According to r2SCAN meta-GGA, V_C near the interface of SiO2 on polar 4H-SiC surfaces (interface model 3) (0.7 Å from interface 2 toward the 4H-SiC bulk, C face (000-1) of 4H-SiC in contact with SiO2, Si-coordinated site, CN = 4) (remark: one site in one model; shallow levels aren't counted; the defect moves or rebonds away from this site; includes a wider rearrangement of the stack) has a lowest-formation-energy charge state with the Fermi level at the valence band edge of 4H-SiC of 2 e and an equilibrium charge state at E_F = E_C in 4H-SiC of 0.00 e.
At the r2SCAN meta-GGA level, C_i near the Al2O3/4H-SiC(0001) interface (5.4 Å inside 4H-SiC at interface 2 with Al2O3 (C face, (000-1)), bonds to 1 C plus 2 Si in the +2 charge state and to 4 Si in the -2 charge state) (remark: one site in one model; shallow levels aren't counted; the defect moves or rebonds away from this site; its depth differs with its charge) shows a lowest-formation-energy charge state with the Fermi level at the valence band edge of 4H-SiC of 2 e and an equilibrium charge state at E_F = E_C in 4H-SiC of -2 e.